- wurtzite aluminium nitride [No. 186], H–H defect pair (H$_{\mathrm{i}}$–H$_{\mathrm{i}}$), charge -1, spin 1/2, about C3v symmetry, nucleus: Al with 4 N at 1.87 to 1.90 Å and 1 H at 2.00 Å, 2.0 Å from the atom with the most spin, mean of 3 alike: PBEsol on HSE06 geometries (remark: this charge is never the stable one; the isotropic part lacks core polarization) ²⁷Al Fermi contact coupling A$_{iso}$ -1.53 MHz, ²⁷Al anisotropic hyperfine constant b (A∥ = a + 2b) 1.30 MHz
- α-aluminium oxide [No. 167], N–N defect pair (N$_{\mathrm{O}}$–N$_{\mathrm{O}}$), charge +2, spin 1, about C1 symmetry, nucleus: Al with 5 O at 1.83 to 1.98 Å and 1 N at 2.12 Å, 2.9 Å from the atom with the most spin: r²SCAN on HSE06 geometries (remark: the isotropic part lacks core polarization) ²⁷Al Fermi contact coupling A$_{iso}$ 18.9 MHz, ²⁷Al anisotropic hyperfine constant b (A∥ = a + 2b) 3.30 MHz